DFT results

compound, system, theory, remark, result
"amorphous multicomponent oxide with In, Ga and Zn cations in a mole ratio of 2:1:1", "O atom (bonded to 1 In, 1 Ga and 1 Zn; 3.49 Å from the defect) at interstitial H (charge -1; as a hydroxyl; nearest metals Ga at 2.3 Å, Ga at 2.4 Å, Zn at 2.6 Å, Zn at 2.6 Å and Zn at 2.6 Å)", HSE06 on r²SCAN geometries, "such values missed their lab check; a learned potential made the glass; it may ionize in a larger cell; metals trap two of the electrons, and in HSE06 such forms are almost never as stable as charge +1", nuclear quadrupole coupling constant C_Q of ¹⁷O 4.66 MHz
InGaZnO4 in a low-density amorphous state at 5.24 g/cm³, "O atom (bonded to 1 In, 1 Ga and 1 Zn; 3.79 Å from the defect) at interstitial H (charge -1; as H on metal; nearest metals In at 1.8 Å, In at 1.9 Å, Zn at 2.8 Å, Zn at 3.0 Å and Zn at 3.3 Å)", HSE06 on r²SCAN geometries, "such values missed their lab check; a learned potential made the glass; usually not the lowest form at this charge; includes a lasting rearrangement of the glass; the sign means little, as η is near 1", nuclear quadrupole coupling constant C_Q of ¹⁷O 4.93 MHz
In2O3 in the amorphous state, "O atom (bonded to 4 In; 3.92 Å from the defect) at an O vacancy (charge +2; the missing O was bonded to 4 In; nearest metals In at 2.2 Å, In at 2.4 Å, In at 2.4 Å, In at 2.7 Å and In at 4.0 Å)", r2SCAN meta-GGA, such values missed their lab check; a learned potential made the glass, nuclear quadrupole coupling constant C_Q of ¹⁷O -1.78 MHz; EFG asymmetry parameter η 0.83
amorphous oxide of In and Ga in the atomic ratio 2:1, "O atom (bonded to 1 In and 2 Ga; 3.35 Å from the defect) at an O vacancy (charge +2; the missing O was bonded to 2 In and 1 Ga; nearest metals Ga at 1.8 Å, In at 2.5 Å, In at 2.6 Å, In at 2.9 Å and In at 3.4 Å)", r2SCAN meta-GGA, such values missed their lab check; a learned potential made the glass; includes a lasting rearrangement of the glass, nuclear quadrupole coupling constant C_Q of ¹⁷O 5.98 MHz; EFG asymmetry parameter η 0.49
"amorphous multicomponent oxide with In, Ga and Zn cations in a mole ratio of 4:1:1", "O atom (bonded to 1 In, 1 Ga and 1 Zn at 1.83 to 2.10 Å), melt-quench model no. 3, without defects", LAK on r²SCAN geometries, such values missed their lab check; a learned potential made the glass, nuclear quadrupole coupling constant C_Q of ¹⁷O 4.45 MHz
amorphous oxide of In and Ga in the atomic ratio 1:2, "O atom (bonded to 1 In and 2 Ga; 2.56 Å from the defect) at an O vacancy (charge +2; the missing O was bonded to 1 In and 2 Ga; nearest metals Ga at 1.8 Å, Ga at 2.2 Å, In at 2.7 Å, Ga at 3.5 Å and Ga at 3.5 Å)", HSE06 on r²SCAN geometries, such values missed their lab check; a learned potential made the glass; includes a lasting rearrangement of the glass, nuclear quadrupole coupling constant C_Q of ¹⁷O 6.37 MHz
"amorphous multicomponent oxide with In, Ga and Zn cations in a mole ratio of 1:3:6", "O atom (bonded to 1 In and 3 Zn at 1.93 to 2.20 Å), melt-quench model no. 2, without defects", LAK on r²SCAN geometries, such values missed their lab check; a learned potential made the glass, nuclear quadrupole coupling constant C_Q of ¹⁷O -2.14 MHz
amorphous oxide of In and Zn in the atomic ratio 5:1, "O atom (bonded to 3 In and 1 Zn; 2.80 Å from the defect) at an O vacancy holding one H (charge +1; as H on metal; the missing O was bonded to 1 In and 2 Zn; nearest metals In at 1.8 Å, Zn at 2.1 Å, Zn at 2.7 Å, In at 3.6 Å and In at 3.6 Å)", LAK on r²SCAN geometries, such values missed their lab check; a learned potential made the glass, nuclear quadrupole coupling constant C_Q of ¹⁷O -1.80 MHz
amorphous oxide of In and Zn in the atomic ratio 1:2, "O atom (bonded to 2 In and 2 Zn; 3.36 Å from the defect) at an O vacancy holding two H (charge +2; as one H on metal and a hydroxyl; the missing O was bonded to 2 In and 2 Zn; nearest metals Zn at 2.0 Å, In at 2.1 Å, In at 2.6 Å, Zn at 3.0 Å and Zn at 3.0 Å)", LAK on r²SCAN geometries, such values missed their lab check; a learned potential made the glass, nuclear quadrupole coupling constant C_Q of ¹⁷O 2.40 MHz
amorphous Ga-Zn oxide (Ga:Zn = 1:1), "O atom (bonded to 1 Ga and 2 Zn; 3.14 Å from the defect) at an O vacancy holding one H (charge -1; as H on metal; the missing O was bonded to 2 Ga and 2 Zn; nearest metals Ga at 1.3 Å, Zn at 1.8 Å, Zn at 2.1 Å, Zn at 3.2 Å and Zn at 3.4 Å)", r2SCAN meta-GGA, "such values missed their lab check; a learned potential made the glass; metals trap two of the electrons, and in HSE06 such forms are almost never as stable as charge +1", nuclear quadrupole coupling constant C_Q of ¹⁷O 4.87 MHz; EFG asymmetry parameter η 0.59
"amorphous multicomponent oxide with In, Ga and Zn cations in a mole ratio of 2:3:1", "O atom (bonded to 3 In; 3.90 Å from the defect) at interstitial H (charge -1; as H on metal; nearest metals In at 1.8 Å, Ga at 1.8 Å, Zn at 2.8 Å, Ga at 3.0 Å and In at 3.1 Å)", LAK on r²SCAN geometries, such values missed their lab check; a learned potential made the glass; usually not the lowest form at this charge, nuclear quadrupole coupling constant C_Q of ¹⁷O 4.86 MHz
"amorphous multicomponent oxide with In, Ga and Zn cations in a mole ratio of 4:2:3", "O atom (bonded to 2 In and 1 Zn; 3.17 Å from the defect) at interstitial H (charge +1; as a hydroxyl; nearest metals Zn at 2.4 Å, In at 2.4 Å, In at 2.7 Å, In at 2.8 Å and In at 3.0 Å)", HSE06 on r²SCAN geometries, such values missed their lab check; a learned potential made the glass, nuclear quadrupole coupling constant C_Q of ¹⁷O -5.73 MHz
"amorphous multicomponent oxide with In, Ga and Zn cations in a mole ratio of 5:1:6", "O atom (bonded to 4 In at 1.99 to 2.24 Å), melt-quench model no. 3, without defects", r2SCAN meta-GGA, such values missed their lab check; a learned potential made the glass, nuclear quadrupole coupling constant C_Q of ¹⁷O -2.59 MHz; EFG asymmetry parameter η 0.48
amorphous In-Ga-Zn oxide (In:Ga:Zn = 1:1:4), "O atom (neighbours Zn at 1.95 Å (which has 4 O), Zn at 1.97 Å (4 O), Zn at 1.99 Å (2 O), Zn at 2.01 Å (3 O); 2.48 Å from the defect) at an O vacancy holding one H (charge -1; as H on metal; the missing O was bonded to 1 In and 3 Zn; nearest metals Zn at 1.6 Å, Zn at 1.8 Å, In at 2.0 Å, Zn at 2.1 Å and Zn at 3.5 Å)", LAK on r²SCAN geometries, "such values missed their lab check; a learned potential made the glass; it may ionize in a larger cell; metals trap two of the electrons, and in HSE06 such forms are almost never as stable as charge +1", nuclear quadrupole coupling constant C_Q of ¹⁷O -2.37 MHz; EFG asymmetry parameter η 0.54
"amorphous multicomponent oxide with In, Ga and Zn cations in a mole ratio of 1:1:2", "O atom (bonded to 1 In, 1 Ga and 2 Zn; 2.81 Å from the defect) at an O vacancy holding two H (charge +2; as one H on metal and a hydroxyl; the missing O was bonded to 3 In and 1 Zn; nearest metals Zn at 1.9 Å, In at 2.0 Å, In at 2.3 Å, In at 2.9 Å and Zn at 3.7 Å)", HSE06 on r²SCAN geometries, such values missed their lab check; a learned potential made the glass, nuclear quadrupole coupling constant C_Q of ¹⁷O -2.46 MHz
"amorphous multicomponent oxide with In, Ga and Zn cations in a mole ratio of 3:1:2", "O atom (bonded to 2 In and 2 Zn at 1.96 to 2.18 Å), melt-quench model no. 4, without defects", HSE06 on r²SCAN geometries, such values missed their lab check; a learned potential made the glass, nuclear quadrupole coupling constant C_Q of ¹⁷O 1.91 MHz
"amorphous multicomponent oxide with In, Ga and Zn cations in a mole ratio of 5:1:3", "O atom (bonded to 3 In; 3.75 Å from the defect) at interstitial H (charge +1; as a hydroxyl; nearest metals In at 2.6 Å, Zn at 2.6 Å, In at 2.6 Å, In at 2.6 Å and In at 2.7 Å)", r2SCAN meta-GGA, such values missed their lab check; a learned potential made the glass, nuclear quadrupole coupling constant C_Q of ¹⁷O 5.46 MHz; EFG asymmetry parameter η 0.07
amorphous oxide of In and Zn in the atomic ratio 1:1, "O atom (bonded to 2 In and 2 Zn at 2.02 to 2.34 Å), melt-quench model no. 3, without defects", HSE06 on r²SCAN geometries, such values missed their lab check; a learned potential made the glass, nuclear quadrupole coupling constant C_Q of ¹⁷O -2.79 MHz
"amorphous multicomponent oxide with In, Ga and Zn cations in a mole ratio of 1:4:1", "O atom (bonded to 1 In and 2 Ga at 1.83 to 2.15 Å), melt-quench model no. 2, without defects", r2SCAN meta-GGA, such values missed their lab check; a learned potential made the glass, nuclear quadrupole coupling constant C_Q of ¹⁷O 4.89 MHz; EFG asymmetry parameter η 0.14
amorphous oxide of In and Ga in the atomic ratio 3:1, "O atom (bonded to 2 In and 1 Ga; 2.76 Å from the defect) at an O vacancy holding one H (charge +1; as H on metal; the missing O was bonded to 2 In and 2 Ga; nearest metals Ga at 2.0 Å, In at 2.1 Å, Ga at 2.3 Å, In at 2.7 Å and Ga at 3.3 Å)", r2SCAN meta-GGA, such values missed their lab check; a learned potential made the glass, nuclear quadrupole coupling constant C_Q of ¹⁷O 4.91 MHz; EFG asymmetry parameter η 0.80
"amorphous multicomponent oxide with In, Ga and Zn cations in a mole ratio of 2:1:2", "O atom (bonded to 1 In, 1 Ga and 2 Zn; to 1 In and 2 Zn without the defect; 2.63 Å from the defect) at interstitial H (charge -1; as H on metal; nearest metals In at 1.9 Å, In at 2.0 Å, Zn at 3.1 Å, Zn at 3.3 Å and Zn at 3.5 Å)", r2SCAN meta-GGA, "such values missed their lab check; a learned potential made the glass; usually not the lowest form at this charge; includes a lasting rearrangement of the glass; the sign means little, as η is near 1", nuclear quadrupole coupling constant C_Q of ¹⁷O 1.28 MHz; EFG asymmetry parameter η 1
amorphous oxide of Ga and Zn in the atomic ratio 5:1, "O atom (bonded to 2 Ga and 1 Zn; 3.42 Å from the defect) at interstitial H (charge -1; as a hydroxyl; nearest metals Ga at 2.4 Å, Ga at 2.6 Å, Ga at 2.6 Å, Ga at 2.8 Å and Zn at 2.8 Å)", r2SCAN meta-GGA, "such values missed their lab check; a learned potential made the glass; it may ionize in a larger cell; metals trap two of the electrons, and in HSE06 such forms are almost never as stable as charge +1; includes a lasting rearrangement of the glass", nuclear quadrupole coupling constant C_Q of ¹⁷O 5.09 MHz; EFG asymmetry parameter η 0.57
amorphous Ga-Zn oxide (Ga:Zn = 2:1), "O atom (bonded to 3 Ga at 1.84 to 1.99 Å), defect-free, quenched sample 1", r²SCAN with semicore states, such values missed their lab check; a learned potential made the glass, nuclear quadrupole coupling constant C_Q of ¹⁷O 6.74 MHz
"amorphous multicomponent oxide with In, Ga and Zn cations in a mole ratio of 1:3:2", "O atom (bonded to 1 Ga and 2 Zn at 1.79 to 1.94 Å) (the lower in coupling of 2 such), melt-quench model no. 2, without defects", r²SCAN with semicore states, such values missed their lab check; a learned potential made the glass, nuclear quadrupole coupling constant C_Q of ¹⁷O 4.44 MHz
amorphous oxide of In and Ga in the atomic ratio 1:1, "O atom (bonded to 1 In and 2 Ga; 2.55 Å from the defect) at interstitial H (charge -1; as H on metal; nearest metals In at 1.9 Å, In at 2.0 Å, Ga at 2.6 Å, In at 2.9 Å and Ga at 3.4 Å)", HSE06 on r²SCAN geometries, such values missed their lab check; a learned potential made the glass; usually not the lowest form at this charge; includes a lasting rearrangement of the glass, nuclear quadrupole coupling constant C_Q of ¹⁷O 5.80 MHz
amorphous In-Zn oxide (In:Zn = 1:3), "O atom (neighbours Zn at 1.91 Å (which has 3 O), Zn at 2.00 Å (4 O), Zn at 2.01 Å (4 O), In at 2.14 Å (5 O); 3.08 Å from the defect) at an O vacancy (charge +2; the missing O was bonded to 2 In and 2 Zn; nearest metals In at 2.2 Å, Zn at 2.5 Å, Zn at 2.5 Å, In at 2.7 Å and In at 3.2 Å)", HSE06 on r²SCAN geometries, such values missed their lab check; a learned potential made the glass, nuclear quadrupole coupling constant C_Q of ¹⁷O 2.31 MHz; EFG asymmetry parameter η 0.54
amorphous oxide of In and Ga in the atomic ratio 1:5, "O atom (bonded to 2 Ga; to 3 Ga without the defect; 3.54 Å from the defect) at interstitial H (charge +1; as a hydroxyl; nearest metals Ga at 2.3 Å, Ga at 2.4 Å, Ga at 2.5 Å, In at 3.1 Å and In at 3.2 Å)", LAK on r²SCAN geometries, such values missed their lab check; a learned potential made the glass, nuclear quadrupole coupling constant C_Q of ¹⁷O -4.78 MHz